Simulation summary

Task: estimate the PBEsol+D3 result for Br1 K1 O3 [#160] (remark: doubtful: it relaxed to a cell whose proportions differ from the given one's by over 8%).
Answer: hole effective mass (harmonic mean over directions) 1.446 m_e

Task: estimate the PBEsol result for a 2D slab of S9 Se1 Sn5.
Answer: hole effective mass (harmonic mean over directions) 0.423 m_e